Calculated properties

gaseous tris(tert-butoxo)bismuth (Bi(OtBu)3), Bi atom (bonded to 3 O), single molecule in vacuum by PBEsol ΔSCF on r2SCAN+rVV10 geometries (remark: its lab check passed, but lacked some of these elements) → core-level Bi 4f7/2 binding-energy shift (relative to Bi bonded to 3 C in gaseous BiMe3) 1.05 eV
gaseous tris(dimethylamido)bismuth (Bi(NMe2)3), Bi atom (bonded to 3 N), single molecule in vacuum by HSE06 ΔSCF on r2SCAN+rVV10 geometries (remark: its lab check passed, but lacked some of these elements) → core-level Bi 4f7/2 binding-energy shift (relative to Bi bonded to 3 C in gaseous BiMe3) 0.47 eV